Calculations on a hole in CaO under strains of −2% and 0% with PBEsol+U yield an energy lowering from the delocalized to the self-trapped state of 0.623 eV, a hopping energy barrier ΔE$_{hop}$ of 0.315 eV and a photoionization energy of the trapped carrier of 1.92 eV.